Calculated properties

1. LiAlSe2 (space group P-3m1, #164): TASK harmonic mean of the directional hole effective masses 0.564 mₑ
2. Cs2PbS2O8 (space group R-3m, #166): r2SCAN (remark: doubtful: two programs disagree under PBEsol) c 23.19 angstrom
3. TiAgB (space group Cmcm), +2.4% biaxial strain in the (100) plane, other dimensions held: PBEsol (remark: without LO-TO splitting) highest phonon wavenumber at q = 0 (without LO–TO splitting) 775 1/cm
4. NaGaSSe (space group I212121, #24): HISS calculated min. direct gap 3.857 eV, harmonic mean of the directional hole effective masses 0.593 mₑ
5. BaPd2Ga (space group R-3m): HSE06 average DOS within approximately ±0.2 eV of the Fermi level 0.366 states/eV per atom, Fermi-surface average of vF 5.874 10⁵ m/s
6. InAl2Ga3N6 (space group P1, #1): r2SCAN+D3(BJ) ε(0) 9.7
7. YSc3O8 (space group Cm, #8): HSE06 volume per atom 11.1 Å^3/atom
8. BeZn3S4 (space group P-43m, #215): r2SCAN+D3(BJ) harmonic mean of the directional hole effective masses 0.480 mₑ
9. In4GeO8 (space group C2/m): PBEsol volume per atom 13.3 Å^3/atom
10. NaFeO6Cl (space group P312): LDA+U harmonic mean of the directional hole effective masses 1.706 mₑ, highest spin magnetic moment among all atomic sites 1.935 μB
11. Ba3MgO (space group Pm-3m, #221): vdW-DF enthalpy of formation -1.22 eV atom⁻¹
12. Sc2IrNi3 (space group R-3m, #166): r2SCAN average DOS within approximately ±0.2 eV of the Fermi level 0.915 states/eV per atom, Drude ħω_p (rms average over x, y and z) 3.879 eV, in-plane Drude plasma frequency 3.876 eV, Drude plasma energy ħω_p along the c axis 3.885 eV, bulk resistivity × MFP, directional mean 10.48 10⁻¹⁶ Ω m², ab-plane ρ × λ 10.39 10⁻¹⁶ Ω m²